{"formula": "4H-SiC", "sg": "P63mc", "case": "Hf on C's site, 4H polytype, hexagonal (h) C site, charge +2, Hf relaxed off the site, like an interstitial beside a vacancy", "xc": "r2SCAN + T-matrix", "remark": "not checked against measurements; the defect's scattering is probably a little low; a charged defect's resonance can depend on the cell's size", "lowest resonant phonon-scattering frequency (sharp or broad, from the scattering phase shifts) [THz]": 3.4}